Computed values

[GGA-PBEsol] ZnCd2MgO4 (Pm, monoclinic), +3.6% biaxial strain in the (001) plane: calculated Eg = 0.50 eV
[rVV10] Pb3Ge2Te5 (R-3m, rhombohedral): calculated Eg = 0.45 eV
[PBE0@PBE] potassium oxide (Fm-3m, cubic): calculated Eg = 4.38 eV
[WC] SnCoAg2 (P4/nmm, tetragonal), +2.4% shear strain between [001] and [110]: calculated Eg = 0.00 eV
[HSE06@PBE] Ga3InSe4 (Cm, monoclinic), +2.25% uniaxial strain along [100]: calculated Eg = 1.41 eV
[HSE06@PBE] Al2AsSb (Cm, monoclinic): calculated Eg = 1.25 eV
[HSE] SnZrS2Se2, sheet: calculated Eg = 0.63 eV
[GW (G₀W₀@PBE)] cubic CsPbBr3 (Pm-3m), +2.25% shear strain between [001] and [110]: calculated Eg = 2.70 eV
[r²SCAN] HfNbB2 (Pmn21): calculated Eg = 0.00 eV
[MS2] CdSTe4 (Pmn21, orthorhombic): calculated Eg = 0.00 eV
[rev-vdW-DF2] GeBiInTe4, sheet: calculated Eg = 0.00 eV
[r2SCAN+D3(BJ)] MoHf3N4 (R-3m), at 1.5 GPa: calculated Eg = 0.00 eV
[MS2] GaInScN3 (P3m1, trigonal), +0.75% uniaxial strain along [1-100]: calculated Eg = 0.83 eV
[SCAN] FeAlO3 (R3c, rhombohedral) (remark: not the ground state): calculated Eg = 1.12 eV
[HSE] AuInSeTe (P3m1): calculated Eg = 0.00 eV
[HSE06@PBE] In2BN3 (Cmc21): calculated Eg = 1.83 eV
[r²SCAN] NiAs-type CrTe (P63/mmc), +2% biaxial strain in the (0001) plane (remark: not the ground state): calculated Eg = 0.00 eV; vs experiment: unstrained CrTe (B8_1 (NiAs type), P63/mmc): band gap = 0 eV (metallic, no gap)
[GGA-PBE] InAg4Ge (P-6m2, hexagonal): calculated Eg = 0.00 eV
[HSEsol] BiSbS3, sheet: calculated Eg = 1.24 eV
[r²SCAN] B2AlN3 (R3, rhombohedral): calculated Eg = 5.55 eV
[GGA-PBEsol] Na3Li3CdBr8 (C2/m), +1.5% biaxial strain in the (100) plane, other dimensions held: calculated Eg = 3.28 eV
[HSE06@PBE] Zr2SrBaO6 (P4/mmm, tetragonal): calculated Eg = 5.11 eV
[HSE06@PBE] strontium selenide (Fm-3m, cubic), on the lattice of CaSe: calculated Eg = 2.74 eV; vs experiment: unstrained SrSe (NaCl type, Fm-3m): optical gap = 3.73 eV (300 K, absorption edge)
[HSE06@PBE] In2GeSiO7 (Cm, monoclinic): calculated Eg = 4.23 eV